Computed values

4H-SiC (space group P63mc), started as P63mc
functional: PET-OMat-S (machine-learned potential)
structural energy difference relative to the P3m1 form: 1.67 meV per atom